Calculated properties

RPBE ΔSCF on r²SCAN+rVV10 geometries predicts that a surface Pt atom (bonded to 9 Pt, and to Si of the adsorbate; 0.1 Å above the adsorbate-free surface's top heavy atom; one of 2 alike) beside the adsorbed product of the step SiH2Cl* → SiH2* + Cl* (earlier: SiH2Cl2 dissociates at its bond to Cl) on adsorbate-free Pt (111) facet (adsorbed at a surface density of 0.94 × 10¹⁴ per cm²) (remark: its lab check passed, but had no case like this; the program warned about the relaxation's electronic state; the product may have lower forms) has a core-level Pt 4f7/2 binding energy (from the Fermi level, calibrated to one measured line) of 71.34 eV and a core-level Pt 4f7/2 binding-energy shift (relative to the substrate's own line) of 0.28 eV.